Calculated properties

According to HSE06, Mg on Ga's site next to Sn on Ga's site in beta-Ga2O3 (C2/m) (charge +1, spin 1/2, on the Ga site with 6 O at a mean 2.00 Å and the Ga site with 6 O at a mean 2.00 Å, about C1 symmetry, nucleus: O with 2 Ga at 1.81 to 1.82 Å and 1 Mg at 1.98 Å, 2.89 Å from the atom with the most spin) has an isotropic ¹⁷O hyperfine coupling a of -4.99 MHz, an axial ¹⁷O hyperfine coupling b (A∥ = a + 2b) of -5.07 MHz, a quadrupole coupling eQVzz/h of ¹⁷O of 5.63 MHz, a field-gradient asymmetry η of 0.54, a net spin on the atom (in its Voronoi cell) of 0.027 electrons and a net s spin on the atom (in its PAW sphere) of 0.001 electrons. At the r2SCAN on HSE06 geometries level, the B-F pair (B_Mg–F_O) in rock-salt magnesium monoxide (charge +1, spin 1/2, about Cs symmetry, nucleus: O with 5 Mg at 1.97 to 2.06 Å, 2.77 Å from the atom with the most spin, mean of 2 alike) (remark: in a test radical the isotropic part was over 25% off the all-electron value) shows an isotropic ¹⁷O hyperfine coupling a of -43.8 MHz and an axial ¹⁷O hyperfine coupling b (A∥ = a + 2b) of -5.28 MHz. According to DD-PBE0 on HSE06 geometries, the Zr-H pair (Zr_Al–H_i) in alpha-aluminum(III) oxide (charge -2, spin 1, about C3 symmetry, nucleus: O with 3 Al at 1.79 to 1.88 Å and 1 Zr at 2.15 Å, 2.15 Å from the atom with the most spin, mean of 3 alike) has an isotropic ¹⁷O hyperfine coupling a of 1.18 MHz, an axial ¹⁷O hyperfine coupling b (A∥ = a + 2b) of 2.38 MHz, a quadrupole coupling eQVzz/h of ¹⁷O of 2.68 MHz and a net spin on the atom (in its Voronoi cell) of 0.094 electrons. According to HSE06, the Al-N pair (Al_Y–N_O) in bixbyite yttrium sesquioxide (charge 0, spin 1/2, on the Y site with 6 O at a mean 2.28 Å, about C1 symmetry, nucleus: O with 4 Y at 2.22 to 2.31 Å, 4.69 Å from the atom with the most spin) has an isotropic ¹⁷O hyperfine coupling a of -3.77 MHz, an axial ¹⁷O hyperfine coupling b (A∥ = a + 2b) of -1.30 MHz, a net spin on the atom (in its Voronoi cell) of 0.007 electrons and a net p spin on the atom (in its PAW sphere) of 0.006 electrons. According to r2SCAN on HSE06 geometries, the Zn-Zr pair (Zn_In–Zr_In) in bixbyite diindium trioxide (Ia-3, no. 206) (charge +1, spin 1/2, on the In site with 6 O at a mean 2.19 Å and the In site with 6 O at a mean 2.19 Å, about C1 symmetry, nucleus: O with 3 In at 2.17 to 2.27 Å, with the most spin) (remark: in a test radical the isotropic part was over 25% off the all-electron value) has an isotropic ¹⁷O hyperfine coupling a of -88.6 MHz and an axial ¹⁷O hyperfine coupling b (A∥ = a + 2b) of -109 MHz. According to PBEsol on HSE06 geometries, Ti on Hf's site in HfSiO4 (I41/amd) (charge -1, spin 1/2, about D2d symmetry, nucleus: O with 1 Si at 1.61 Å, 1 Hf at 2.08 Å and 1 Ti at 2.27 Å, 2.27 Å from the atom with the most spin, mean of 4 alike) has an isotropic ¹⁷O hyperfine coupling a of 1.97 MHz, an axial ¹⁷O hyperfine coupling b (A∥ = a + 2b) of -0.49 MHz, a quadrupole coupling eQVzz/h of ¹⁷O of -2.57 MHz and a net spin on the atom (in its Voronoi cell) of -0.002 electrons. According to r2SCAN on HSE06 geometries, a substitutional Ir impurity at the Zr site in m-zirconium(IV) oxide (charge +2, spin 3/2, about C1 symmetry, nucleus: O with 1 Ir at 1.87 Å and 2 Zr at 2.18 to 2.25 Å, 1.87 Å from the atom with the most spin) (remark: in a test radical the isotropic part was over 25% off the all-electron value) has an isotropic ¹⁷O hyperfine coupling a of -12.5 MHz and an axial ¹⁷O hyperfine coupling b (A∥ = a + 2b) of 7.67 MHz. At the HSE06 level, F on O's site next to W on Hf's site in HfZrO4 (Pc) (polar orthorhombic phase, Hf and Zr in alternate (001) planes, charge +1, spin 1, on the O site with 2 Hf and 1 Zr at a mean 2.11 Å, about C1 symmetry, nucleus: O with 1 W at 2.06 Å, 1 Hf at 2.15 Å and 2 Zr at 2.18 to 2.29 Å, 2.06 Å from the atom with the most spin) shows an isotropic ¹⁷O hyperfine coupling a of 0.76 MHz, an axial ¹⁷O hyperfine coupling b (A∥ = a + 2b) of -2.65 MHz, a quadrupole coupling eQVzz/h of ¹⁷O of -1.69 MHz, a field-gradient asymmetry η of 0.89, a net spin on the atom (in its Voronoi cell) of 0.057 electrons and a net p spin on the atom (in its PAW sphere) of 0.015 electrons. At the HSE06 level, the F-In pair (F_O–In_Hf) in monoclinic hafnium(IV) oxide (charge -1, spin 1/2, on the O site with 3 Hf at a mean 2.08 Å, about C1 symmetry, nucleus: O with 2 Hf at 2.01 to 2.02 Å and 1 In at 2.29 Å, 2.29 Å from the atom with the most spin) (remark: this charge is never the stable one) shows an isotropic ¹⁷O hyperfine coupling a of -41.7 MHz, an axial ¹⁷O hyperfine coupling b (A∥ = a + 2b) of -4.89 MHz, a quadrupole coupling eQVzz/h of ¹⁷O of 0.99 MHz, a field-gradient asymmetry η of 0.48, a net spin on the atom (in its Voronoi cell) of 0.041 electrons and a net s spin on the atom (in its PAW sphere) of 0.005 electrons. At the PBEsol on HSE06 geometries level, N on O's site in ZrSiO4 (I41/amd) (charge +2, spin 1/2, about C1 symmetry, nucleus: O with 1 Si at 1.60 Å and 2 Zr at 2.15 to 2.35 Å, 2.5 Å from the atom with the most spin) (remark: a lower, rearranged state exists) shows an isotropic ¹⁷O hyperfine coupling a of -3.95 MHz, an axial ¹⁷O hyperfine coupling b (A∥ = a + 2b) of -11.2 MHz, a quadrupole coupling eQVzz/h of ¹⁷O of -2.62 MHz and a net spin on the atom (in its Voronoi cell) of 0.069 electrons. At the PBEsol on HSE06 geometries level, the N-N pair (N_O–N_O) in A-lanthanum sesquioxide (charge +3, spin 1/2, on the O site with 4 La at a mean 2.39 Å and the O site with 4 La at a mean 2.39 Å, about Ci symmetry, nucleus: O with 6 La at 2.35 to 2.87 Å, 4.58 Å from the atom with the most spin, mean of 2 alike) shows an isotropic ¹⁷O hyperfine coupling a of -0.89 MHz, an axial ¹⁷O hyperfine coupling b (A∥ = a + 2b) of -0.82 MHz, a quadrupole coupling eQVzz/h of ¹⁷O of 1.32 MHz and a net spin on the atom (in its Voronoi cell) of 0.004 electrons. According to HSE06, the F-S pair (F_O–S_O) in α-quartz silicon(IV) oxide (P3_221, no. 154) (charge 0, spin 1/2, about C1 symmetry, nucleus: O with 2 Si at 1.61 Å, 5.04 Å from the atom with the most spin) (remark: this charge is never the stable one) has an isotropic ¹⁷O hyperfine coupling a of -3.48 MHz, an axial ¹⁷O hyperfine coupling b (A∥ = a + 2b) of -0.50 MHz, a quadrupole coupling eQVzz/h of ¹⁷O of -5.59 MHz, a field-gradient asymmetry η of 0.14, a net spin on the atom (in its Voronoi cell) of 0.006 electrons and a net p spin on the atom (in its PAW sphere) of 0.002 electrons.